DFT results

La₃Mg₄Sr (Pmmm)
functional: r²SCAN
interband part of Im ε(ω) at a photon energy of 3 eV: 9.2
interband part of Im ε(ω) at a photon energy of 5 eV: 3.9

Al₃CuRh₄ (Pmmm)
functional: r²SCAN
optical reflectivity R at 450 nm: 50 %
optical reflectivity R at 550 nm: 55 %
optical reflectivity R at 633 nm: 55 %
optical reflectivity R at 650 nm: 55 %

P₄Pd₄Zr₃ (Pm)
functional: r²SCAN
interband part of Im ε(ω) at a photon energy of 3 eV: 15
interband part of Im ε(ω) at a photon energy of 5 eV: 8.4

NaNpO2(OH)2 (P212121)
functional: r²SCAN
theoretical energy band gap: 1.78 eV

Mg2NiSn2 (I41/amd)
functional: r²SCAN
plasma frequency ωp: 5.63 eV
rms electron group velocity at EF: 7.72 ×10⁵ m/s
bulk resistivity × electron mean free path: 12.7 ×10⁻¹⁶ Ω m²
minimum plasma frequency: 3.92 eV
plasma frequency along the direction where it is highest: 6.31 eV
resistivity–mean free path product along the best axis: 10.4 ×10⁻¹⁶ Ω m²

GaInMgS₄ (Imma)
functional: r²SCAN
shear modulus: 38.2 GPa
Young's modulus: 99.0 GPa
ν: 0.29
density: 3.89 g/cm³
bulk modulus: 80.4 GPa
A^U: 0.58

LaAgAu2Al2 (P-3m1)
functional: r²SCAN
distance between the nearest gold and aluminum atoms: 2.59 angstrom
distance between the nearest silver and aluminum atoms: 2.82 angstrom
distance between the nearest lanthanum and gold atoms: 3.27 angstrom

Cd₂Cs₃F₉Pb (P3̄m1)
functional: r²SCAN shifted to the HSE06 gap
long-wavelength refractive index: 1.62
clamped-ion dielectric permittivity ε(∞): 2.62
n at 589 nm: 1.64
optical birefringence (λ → ∞): 0.002
optical birefringence at 589 nm: 0.002
V-number: 46